Simulation summary

Task: estimate the r2SCAN+D4 result for WO₂ [P6₃/mmc, No. 194].
Answer: bulk modulus 112 GPa

Task: estimate the r²SCAN result for PtAu₃ [P6₃/mmc, No. 194].
Answer: bulk modulus 178 GPa

Q: What does GGA-PBEsol give for Ni₃Ga₂Ge [P6̄m2, No. 187]?
A: The bulk modulus is 153 GPa.

Task: estimate the r²SCAN result for MgSnP₂ [P4₁2₁2, No. 92].
Answer: bulk modulus 56 GPa